Pb5Zr12C8 (P6_3/mmc), (0001) surface
functional: r2SCAN
r²SCAN adsorption energy E_ads of molecularly adsorbed H2O: -0.10 eV